Formula & Symmetry & Case & Method & Remark & Result \\
\hline
Mn$_6$ZnGe & P4/mmm & - & GGA-PBE & not the ground state & magnetic moment 1.29 μB/atom \\
W$_3$SnSe$_6$Te$_2$ & P$\bar{6}$m2 & - & rev-vdW-DF2 & - & formation energy -0.24 eV/atom \\
mercury(I) iodide & Pm$\bar{3}$m & - & LDA & doubtful: it includes the strain energy of another functional's geometry & energy relative to the I4/mmm structure 240.7 meV/atom \\
ZnSc$_2$O$_4$ spinel & - & - & HSE03 & - & computed band gap 4.67 eV \\
SiPb & F-43m & - & GGA-PBEsol & - & bulk modulus 47 GPa \\
Cs2S3 & Cmc21 & - & HSE & - & computed band gap 2.39 eV \\
Rb4TiPtBr12 & P-3m1 & - & GGA-PBEsol & - & volume 32.1 Å³/atom \\
HfSeTe & P$\bar{6}$m2 & -0.5% (0001) biaxial strain & LDA & - & energy relative to the unstrained cell 0.397 meV/atom; mean in-plane stress, positive in tension -0.567 GPa \\
MnSe2 & Pa-3 & spins alternating (111) planes & LDA & doubtful: it includes the strain energy of another functional's geometry & energy relative to the ferromagnetic start 39.17 meV per Mn atom \\
PtCoSi & P6$_3$/mmc & - & GGA-PBEsol & - & formation energy -0.50 eV/atom \\
Fe$_2$Pt$_3$Pd$_3$ & P4mm & at the lattice parameters of Fe$_2$Pt$_3$Ni$_3$ & GGA-PBEsol & - & density of states within about 0.2 eV of the Fermi level 1.061 states/eV per atom; spin polarisation near the Fermi level -47.53 %; largest spin moment on one atom 2.990 μB \\
In$_4$P$_2$AsSb & R3m & - & r2SCAN+SOC & - & shear modulus (Hill average) 28.00 GPa; Young's modulus (Hill average) 72.19 GPa; elastic constant C11 99.23 GPa; elastic constant C12 38.66 GPa; elastic constant C13 32.11 GPa; elastic constant C33 109.7 GPa \\
NbWAl$_{10}$ & P312 & +1.5% (0001) biaxial strain & GGA-PBEsol & doubtful & density of states within about 0.4 eV of the Fermi level 0.313 states/eV per atom \\
tantalum diselenide & - & isolated sheet, isotropic in-plane strain of +1% & PBE+SOC & - & density of states within about 0.2 eV of the Fermi level 0.729 states/eV per atom \\
GaTe & - & sheet & MACE-MPA-0 (machine-learned potential) & - & mean in-plane Young's modulus of the sheet 50.00 N/m \\
stannous oxide & - & isolated sheet, isotropic in-plane strain of -1.2% & GGA-PBEsol & - & computed smallest direct gap 3.231 eV \\